When a surface Pt atom (bonded to 9 Pt, and to C of the adsorbate; 0.1 Å above the adsorbate-free surface's top heavy atom; one of 2 alike) beside the adsorbed product of the step Ni(CO)4 → Ni(CO)3* + CO* on bare (111)-oriented platinum surface (adsorbate coverage of 0.94 per nm²) is calculated with RPBE ΔSCF on r2SCAN+rVV10 geometries (remark: its lab check passed, but had no case like this; the program warned about the relaxation's electronic state; the product may have lower forms), the BE(Pt 4f7/2) relative to the Fermi edge with single-line experimental calibration is 71.19 eV and the Pt 4f7/2 binding energy shift relative to the substrate peak is 0.12 eV.